DFT results

DFT (r2SCAN) gives TiV intermetallic (P4/nmm) a 3d-projected electron count per Ti site in the occupied bands of 3.0, an occupied Ti 3d band center relative to the Fermi level of -1.26 eV, a 3d-projected electron count per V site in the occupied bands of 3.9 and an occupied V 3d band center relative to the Fermi level of -1.61 eV.
DFT (r2SCAN) gives Al2Ge2O7 (P21/c) a 3p-projected electron count per Al site in the occupied bands of 0.6, an occupied Al 3p band centre relative to the VBM of -3.73 eV, a 4s-projected electron count per Ge site in the occupied bands of 0.5, an occupied Ge 4s band centre relative to the VBM of -7.63 eV, a 4p-projected electron count per Ge site in the occupied bands of 1.0 and an occupied Ge 4p band centre relative to the VBM of -4.37 eV.
r2SCAN+rVV10 predicts that Ba3Zr2S6 (barium zirconium sulfide) (R-3c) has a 5p-projected electron count per Ba site in the occupied bands of 6.0, an occupied Ba 5p band center relative to the Fermi level of -14.25 eV, a 4d-projected electron count per Zr site in the occupied bands of 2.9, a 3p-projected electron count per S site in the occupied bands of 5.0 and an occupied S 3p band center relative to the Fermi level of -4.25 eV.
DFT (r2SCAN) gives MgNbNi2 (Fm-3m) a 4d-projected electron count per Nb site in the occupied bands of 4.6, an occupied Nb 4d band center relative to the Fermi level of -2.70 eV, a 3d-projected electron count per Ni site in the occupied bands of 8.9 and an occupied Ni 3d band center relative to the Fermi level of -2.19 eV.
r2SCAN+rVV10 gives C10H10O3 (P-1) a 2p-projected electron count per C site in the occupied bands of 2.7, an occupied C 2p band centre relative to the VBM of -5.33 eV, a 1s-projected electron count per H site in the occupied bands of 0.7, an occupied H 1s band centre relative to the VBM of -6.20 eV, a 2p-projected electron count per O site in the occupied bands of 4.5 and an occupied O 2p band centre relative to the VBM of -4.70 eV.
DFT (r2SCAN) gives Sc2Co2Zn15 intermetallic (R-3m) a 3d-projected electron count per Sc site in the occupied bands of 2.3, an occupied Sc 3d band center relative to the Fermi level of -1.56 eV, a 3d-projected electron count per Co site in the occupied bands of 8.0, an occupied Co 3d band center relative to the Fermi level of -2.03 eV, a 3d-projected electron count per Zn site in the occupied bands of 10 and an occupied Zn 3d band center relative to the Fermi level of -7.79 eV.
DFT (r2SCAN) gives Sc4GaSnN (scandium gallium tin nitride) (Cmcm) a 5s-projected electron count per Sn site in the occupied bands of 1.4, an occupied Sn 5s band center relative to the Fermi level of -7.89 eV, a 5p-projected electron count per Sn site in the occupied bands of 3.4, an occupied Sn 5p band center relative to the Fermi level of -2.34 eV, a 2p-projected electron count per N site in the occupied bands of 4.2 and an occupied N 2p band center relative to the Fermi level of -4.53 eV.
DFT (r2SCAN) predicts that Ba2Zn4Ga intermetallic (P21/m) has a 4p-projected electron count per Ga site in the occupied bands of 3.5 and an occupied Ga 4p band center relative to the Fermi level of -1.74 eV.